Calculated properties

ordered PbCdS1.5Te0.5 in Pm (uniaxial strain ∥ [010]: +1.5%) was studied in HSE06, where its calculated VBM–CBM gap equals 1.75 eV.

inverse spinel Fe3O4 (at 15 GPa) was studied in HSE06, where its calculated VBM–CBM gap equals 0.00 eV.

Within GW (G0W0 from r²SCAN), ordered Mg0.5Hg0.5S in P3m1 is found to have a calculated VBM–CBM gap of 1.82 eV.

BaSr3Zn2 in P4mm was studied in AM05, where its calculated VBM–CBM gap equals 0.00 eV.

Within AM05, PbZn3Se3Te in P3m1 is found to have a calculated VBM–CBM gap of 0.67 eV.

Within HSEsol, Rb2VI3F in Immm is found to have a calculated VBM–CBM gap of 2.59 eV.

YInGa2N4 in I-4 (-3.6% biaxial strain in the (001) plane, other dimensions held) was studied in PBEsol, where its calculated VBM–CBM gap equals 1.67 eV.

Within LDA, BaSrPdAg in F-43m is found to have a calculated VBM–CBM gap of 0.00 eV.

Within HSE06, ilmenite-type MgSnO3 is found to have a calculated VBM–CBM gap of 4.59 eV. When MgSnO3 (phase not stated) is measured, the optical gap is 3.38 eV (film, direct allowed, spray-deposited from 1:1 Mg:Sn solution, annealed at 500 C, Tauc plot).

CuAg3Br4Cl4 in C2/m was studied in HSE06+D3(BJ), where its calculated VBM–CBM gap equals 0.00 eV.

MgLa2Hg3 in P4/mmm was studied in HSE06 (remark: doubtful: it relaxed to a cell whose proportions differ from the given one's by over 8%), where its calculated VBM–CBM gap equals 0.00 eV.

Within DD-r²SCANH, SnHfO3 in R3m (-1.5% biaxial strain in the (0001) plane) is found to have a calculated VBM–CBM gap of 4.37 eV.